Calculated properties

[r²SCAN+rVV10] C18H24CdN10O6 (P-1): mean Bader charge (Cd) = 1.34 e, mean Bader charge (C) = 0.47 e, mean Bader charge (O) = -0.59 e, mean Bader charge (N) = -0.87 e, mean Bader charge (H) = 0.10 e
[DFT-r2SCAN] Mg2Co3MnS8 (R-3m): mean Bader charge (Mg) = 1.66 e, mean Bader charge (Co) = 0.86 e, mean Bader charge (Mn) = 1.34 e, mean Bader charge (S) = -0.91 e
[r²SCAN+rVV10] Ba7AgBi2O2 (I4/mmm): mean Bader charge (Ba) = 1.22 e, mean Bader charge (Ag) = -1.87 e, mean Bader charge (Bi) = -1.86 e, mean Bader charge (O) = -1.49 e
[DFT-r2SCAN] Y5Mg4In (P4/mmm): mean Bader charge (Y) = 1.11 e, mean Bader charge (Mg) = -0.93 e, mean Bader charge (In) = -1.82 e